First-principles data

We ran r²SCAN+rVV10 on oxygen vacancy near the GeO2/Ge(001) interface (0.6 Å into the amorphous GeO2 from interface 1, total charge 0, reaction: Ge-Ge + HF → Ge-F + H-Ge) (remark: one path at one site in one model; the bonds that change differ from those named; may include a change elsewhere in the stack; the products have a lower arrangement; not checked against measurements) and found that its relative energy of the final state (zero: separated neutral site and HF gas molecule) is -1.27 eV.